| Formula | System | Functional | Remark | Arrhenius parameter Ea of molecular desorption at 250 °C [eV] | log10 of the molecular desorption rate constant in s⁻¹ at 150 °C | log10 of the molecular desorption rate constant in s⁻¹ at 250 °C | log10 of the molecular desorption rate constant in s⁻¹ at 350 °C |
|---|---|---|---|---|---|---|---|
| β-Si3N4(0001) with 6.0 OH/nm² and 6.0 NH/nm² | HfCl4 adsorbed on a full inhibitor layer of bis(dimethylamino)dimethylsilane (bound by SiMe2(NMe2)2 + H* → SiC4H12N* + C2H7N; 2.0 per nm²), less one molecule per cell,, in-plane cell area 1.50 nm² | transition-state theory on ωB97M-V//r2SCAN+rVV10 | not checked against measurements; the slab has a lower form; with estimated vibrations | 1.74 | -2.7 | 1.3 | 4.0 |